{"formula": "Si(100)-(2×1), with one F on each dimer atom", "case": "Al atom (in C2H6Al; bonded to 2 C, and to 2 F of the surface) of reacted AlMe3 (split into C2H6AlF (with F from the slab, on F) and CH3 (on Si)), coverage 0.85 per nm²", "xc": "HSE06 ΔSCF on r2SCAN+rVV10 geometries", "remark": "not checked against measurements; other products may be lower", "core-level shift (CLS) of Al 2p3/2 relative to aluminum coordinated to 3 C in the free AlMe3 molecule [eV]": 0.40}
{"formula": "AlN(0001) with 0.75 F per top-layer Al atom", "case": "surface Al atom (bonded to 3 N and F; 1.9 Å below the adsorbate-free surface's top heavy atom; one of 2 alike) beside reacted SiCl4 (split into Cl3Si (on F) and Cl (on Al)), coverage 1.00 per nm²", "xc": "HSE06 ΔSCF on r2SCAN+rVV10 geometries", "remark": "its lab check passed, but had no case like this; the slab has an unscreened polarization field; the slab's own field lowers the top's lines by roughly 0.55 eV against the substrate's; other products may be lower", "E_B(Al 2p3/2) − E_B(substrate Al 2p3/2) [eV]": 0.78}
{"formula": "bare NiAl(110) surface", "case": "surface Al atom (bonded to 6 Ni and 4 Al, and to Cl of the adsorbate; level with the adsorbate-free surface's top heavy atom; one of 4 alike) beside reacted Cl2 (split into 2 × Cl (on Al and Ni)), coverage 1.08 per nm²", "xc": "RPBE ΔSCF on r2SCAN+rVV10 geometries", "remark": "its lab check passed, but had no case like this; other products may be lower", "E_B(Al 2p3/2) − E_B(substrate Al 2p3/2) [eV]": 0.17}
{"formula": "amorphous Al2O3 with 7.2 OH groups/nm²", "case": "surface Al atom (bonded to 5 O, and to N of the adsorbate; 1.8 Å below the adsorbate-free surface's top heavy atom) beside intact adsorbed Mo(NMe2)4, coverage 0.90 per nm²", "xc": "HSE06 ΔSCF on r2SCAN+rVV10 geometries", "remark": "its lab check passed, but had no case like this; one small patch, and a learned potential made the glass; the surface is metastable, as it has a lower form; at best metastable, as a reacted form is lower", "E_B(Al 2p3/2) − E_B(substrate Al 2p3/2) [eV]": 0.28}
{"formula": "bare RuAl(110)", "case": "surface Al atom (bonded to 6 Ru and 3 Al, and to S of the adsorbate; level with the adsorbate-free surface's top heavy atom) beside intact adsorbed COS, coverage 1.00 per nm²", "xc": "PBEsol ΔSCF on r2SCAN+rVV10 geometries", "remark": "its lab check passed, but had no case like this; at best metastable, as a reacted form is lower", "E_B(Al 2p3/2) − E_B(substrate Al 2p3/2) [eV]": 0.52}
{"formula": "low-cristobalite SiO2 (101) facet terminated by single silanols at 4.9/nm²", "case": "Al atom (bonded to 3 O, and to O of the surface) of intact adsorbed Al(OMe)3, coverage 0.61 per nm²", "xc": "PBEsol ΔSCF on r2SCAN+rVV10 geometries", "remark": "not checked against measurements", "core-level Al 2p3/2 binding-energy shift (relative to Al bonded to 3 O in gaseous Al(OMe)3) [eV]": -0.61}
{"formula": "bare NiSi(010), in the setting Pnma, whose b is the shortest axis", "case": "Al atom (in CH3Al; bonded to C, and to Ni and 2 Si of the surface) of reacted AlHMe2 (split into CH4Al (on Ni and Si) and CH3 (on Si)), coverage 0.89 per nm²", "xc": "RPBE ΔSCF on r2SCAN+rVV10 geometries", "remark": "not checked against measurements; the thin slab distorts; the surface is metastable, as it has a lower form; other products may be lower", "core-level Al 2p3/2 binding-energy shift (relative to Al bonded to H and 2 C in gaseous AlHMe2, after adding the adsorbate-free surface's work function) [eV]": -2.69}
{"formula": "fluorinated m-HfO2(-111) slab with 18.3 F atoms per nm² of surface", "case": "Al atom (in CH3Al; bonded to C, and to 3 F of the surface) of reacted AlMe3 (split into CH3Al (on F) and C2H6 (with no bond to the surface)), coverage 0.76 per nm²", "xc": "HSE06 ΔSCF on r2SCAN+rVV10 geometries", "remark": "not checked against measurements; the surface is metastable, as it has a lower form; other products may be lower", "core-level shift (CLS) of Al 2p3/2 relative to aluminum coordinated to 3 C in the free AlMe3 molecule [eV]": 3.26}
{"formula": "bare W(110) surface", "case": "Al atom (in C4H10AlO; bonded to O and C, and to 2 W of the surface) of reacted AlMe2(OiPr) (split into C4H10AlO (on W) and CH3 (on W)), coverage 0.88 per nm²", "xc": "RPBE ΔSCF on r2SCAN+rVV10 geometries", "remark": "not checked against measurements; other products may be lower", "core-level Al 2p3/2 binding-energy shift (relative to Al bonded to O and 2 C in gaseous AlMe2(OiPr), after adding the adsorbate-free surface's work function) [eV]": -2.01}
{"formula": "Mo(110) slab with a p(2×1) array of O adatoms in threefold-coordinated hollows (½ monolayer)", "case": "Al atom (bonded to 2 C and Cl, and to O of the surface) of intact adsorbed AlMe2Cl, coverage 0.89 per nm²", "xc": "r2SCAN ΔSCF on r2SCAN+rVV10 geometries", "remark": "not checked against measurements; at best metastable, as a reacted form is lower", "Al 2p3/2 core-level shift with respect to Al bound to 2 C and Cl in gaseous dimethylaluminum chloride, after addition of the adsorbate-free surface work function [eV]": -1.94, "initial-state part of the Al 2p3/2 shift (relative to Al bonded to 2 C and Cl in gaseous AlMe2Cl, after adding the adsorbate-free surface's work function) [eV]": 0.05, "final-state (screening) part of the Al 2p3/2 shift (relative to Al bonded to 2 C and Cl in gaseous AlMe2Cl, after adding the adsorbate-free surface's work function) [eV]": -1.99}